DFT results

| Compound | Space group | Case | Functional | Result |
|---|---|---|---|---|
| tetragonal Ir3InAl2 | P4/mmm | with the lattice vectors of Ni3InAl2 | r2SCAN meta-GGA | D(E) averaged from about 0.2 eV below to about 0.2 eV above E_F 0.221 states/eV per atom; direction-averaged Drude plasma frequency 4.816 eV; in-plane Drude plasma frequency 5.027 eV; ω_p ∥ c 4.365 eV; orientationally averaged ρλ figure of merit 19.65 10⁻¹⁶ Ω m²; product of resistivity and electron mean free path in the ab plane 18.33 10⁻¹⁶ Ω m² |
| tetragonal Ca2AlN4 | I4/mmm | with the lattice vectors of Ca2AlO4 | r2SCAN+D3(BJ) | D(E) averaged from about 0.2 eV below to about 0.2 eV above E_F 0.727 states/eV per atom |
| tetragonal SrIrGe3 | I4mm | with the lattice vectors of SrNiGe3 | DFT (PBEsol) | D(E) averaged from about 0.2 eV below to about 0.2 eV above E_F 0.321 states/eV per atom; direction-averaged Drude plasma frequency 4.264 eV; in-plane Drude plasma frequency 3.938 eV; ω_p ∥ c 4.851 eV; orientationally averaged ρλ figure of merit 18.59 10⁻¹⁶ Ω m²; product of resistivity and electron mean free path in the ab plane 22.31 10⁻¹⁶ Ω m² |
| monoclinic ordered Hf0.5Ti0.5SeTe | P2/m | - | rVV10 | D(E) averaged from about 0.2 eV below to about 0.2 eV above E_F 0.314 states/eV per atom |
| rhombohedral Mg5Zn | R32 | - | LDA (VWN) | D(E) averaged from about 0.2 eV below to about 0.2 eV above E_F 0.331 states/eV per atom |
| WPd2 | Immm | +3% biaxial strain in the (001) plane | r2SCAN-L | D(E) averaged from about 0.2 eV below to about 0.2 eV above E_F 0.616 states/eV per atom; average Fermi velocity 4.941 10⁵ m/s; strain energy per atom 35.95 meV per atom; mean in-plane stress σ_∥ (positive = tensile) 12.41 GPa |
| rhombohedral HfMoC2 | R3m | - | HSE06 hybrid DFT | D(E) averaged from about 0.2 eV below to about 0.2 eV above E_F 0.051 states/eV per atom |
| hexagonal Mg2In | P-62m | with the lattice vectors of Mg2Ge | rSCAN | D(E) averaged from about 0.2 eV below to about 0.2 eV above E_F 0.436 states/eV per atom |
| Zr6N2O | P-31m | - | DFT (PBEsol) | D(E) averaged from about 0.2 eV below to about 0.2 eV above E_F 0.849 states/eV per atom; Voigt–Reuss–Hill shear modulus 68.70 GPa; VRH Young's modulus 180.9 GPa; single-crystal elastic constant C11 316.5 GPa; single-crystal elastic constant C12 74.90 GPa; single-crystal elastic constant C13 95.50 GPa |
| Sc3GaN | Pm-3m | - | HSE06 hybrid DFT | D(E) averaged from about 0.2 eV below to about 0.2 eV above E_F 0.360 states/eV per atom |
| ScTiSnN | P-6m2 | - | BEEF-vdW | D(E) averaged from about 0.2 eV below to about 0.2 eV above E_F 0.539 states/eV per atom |
| monoclinic SrCdIn | C2/m | - | vdW-DF-cx | D(E) averaged from about 0.2 eV below to about 0.2 eV above E_F 0.440 states/eV per atom |